First-principles data

[r2SCAN+rVV10 shifted to the HSE06 gap] triclinic C₄₀H₂₄CuN₆O₆ (P1̄): ideal solar cell efficiency η (thickness L = 0.5 μm, direct absorption) = 2.0 %
[r2SCAN+rVV10 shifted to the HSE06 gap] triclinic C₃₀H₂₈S₂ (P1̄): ideal solar cell efficiency η (thickness L = 0.5 μm, direct absorption) = 4.1 %
[r2SCAN shifted to the HSE06 gap] monoclinic Cs₄Np₃Si₄O₁₇ (C2/m): ideal solar cell efficiency η (thickness L = 0.5 μm, direct absorption) = 15.5 %
[r2SCAN+U shifted to the HSE06 gap] KCo2F6 (C2/m): ideal solar cell efficiency η (thickness L = 0.5 μm, direct absorption) = 4.7 %
[r2SCAN+U+rVV10 shifted to the HSE06 gap] monoclinic TlTi₂Cl₆ (C2/m): ideal solar cell efficiency η (thickness L = 0.5 μm, direct absorption) = 24.5 %
[r2SCAN+rVV10 shifted to the HSE06 gap] triclinic C₁₈H₉N₅ (P1̄): ideal solar cell efficiency η (thickness L = 0.5 μm, direct absorption) = 8.6 %
[r2SCAN+rVV10 shifted to the HSE06 gap] monoclinic CePuBr₆ (C2/m): ideal solar cell efficiency η (thickness L = 0.5 μm, direct absorption) = 0.1 %
[r2SCAN+rVV10 shifted to the HSE06 gap] triclinic C₂₂H₂₀Br₂N₄O₆S₂ (P1̄): ideal solar cell efficiency η (thickness L = 0.5 μm, direct absorption) = 1.1 %